[r2SCAN+rVV10] free-standing ZrO2 slab (parent phase: polar orthorhombic Pca21, orientation: (011), cation layers: 8), polar axis: c, adsorbed HCl: 1 per face, cell area: 38 Å² (remark: not checked against measurements; it may have no barrier to the lower form; only metastable): spacing between cation layers 1 and 2 (counted from the polarization's positive face) = 1.472 Å, spacing between cation layers 2 and 3 (counted from the polarization's positive face) = 1.982 Å, spacing between cation layers 3 and 4 (counted from the polarization's positive face) = 1.734 Å, spacing between cation layers 4 and 5 (counted from the polarization's positive face) = 1.888 Å, spacing between cation layers 5 and 6 (counted from the polarization's positive face) = 1.707 Å, spacing between cation layers 6 and 7 (counted from the polarization's positive face) = 1.934 Å
[r2SCAN+rVV10] free-standing (010)-oriented film of polar orthorhombic HfO2 (Pmn21, 6 cation layers thick), indexed with a = 3.4 Å, b = 5.1 Å, c = 3.8 Å, no adsorbates (remark: not checked against measurements): spacing between cation layers 1 and 2 (counted from the surface, mean of both faces) = 2.461 Å, spacing between cation layers 2 and 3 (counted from the surface, mean of both faces) = 2.704 Å, spacing between cation layers 3 and 4 (counted from the surface, mean of both faces) = 2.445 Å
[r2SCAN+rVV10] a free-standing (100) film of 5 cation layers cut from antipolar orthorhombic (Pbca) Hf0.5Zr0.5O2, indexed on a 10.0 × 5.2 × 5.1 Å cell, Hf and Zr in alternate planes, bare (remark: not checked against measurements): spacing between cation layers 1 and 2 (counted from the face with the higher vacuum level) = 2.685 Å, spacing between cation layers 2 and 3 (counted from the face with the higher vacuum level) = 2.290 Å, spacing between cation layers 3 and 4 (counted from the face with the higher vacuum level) = 2.703 Å, spacing between cation layers 4 and 5 (counted from the face with the higher vacuum level) = 2.262 Å
[r2SCAN+rVV10] brookite TiO2(010) (Pbca, free-standing slab, 8 cation layers), indexed with a = 9.2 Å, b = 5.4 Å, c = 5.1 Å, no adsorbates (remark: not checked against measurements): spacing between cation layers 1 and 2 (counted from the surface, mean of both faces) = 2.695 Å, spacing between cation layers 2 and 3 (counted from the surface, mean of both faces) = 2.723 Å, spacing between cation layers 3 and 4 (counted from the surface, mean of both faces) = 2.722 Å, spacing between cation layers 4 and 5 (counted from the surface, mean of both faces) = 2.721 Å